First-principles data

orthorhombic MgOs3B4 in Cmcm, No. 63 (geometry optimized at the r²SCAN level, axis convention a < c < b) was studied in r²SCAN + Boltzmann transport with a constant mean free path (remark: this method missed its lab check; the bands' parts of the mean Hall coefficient nearly cancel, so unequal scattering could change even its sign; so anisotropic that a polycrystal's value can lie far from the mean), where its initial slope dρ_H/dB of the ordinary Hall resistivity for B ∥ a at 295 K (negative if electron-like) equals -3.00 ×10⁻¹⁰ m³/C, its ordinary RH (B ∥ b, B → 0, 295 K) equals 2.08 ×10⁻¹⁰ m³/C, its ordinary Hall coefficient R0 in the low-field limit (T = 295 K, H ∥ c, negative for electrons) equals -0.377 ×10⁻¹⁰ m³/C and its low-field ordinary Hall constant at 295 K, averaged over field directions (positive if hole-like) equals -0.433 ×10⁻¹⁰ m³/C.